DFT results

PBEsol+D3(BJ) gives CdSiN2 [I-42d] (remark: doubtful: it includes the strain energy of another functional's geometry) a ΔEf of -0.71 eV/atom.

r2SCAN gives silver copper gold bromide (AgCuAuBr4) [I-4] an average volume per atom of 27.7 Å³ per atom.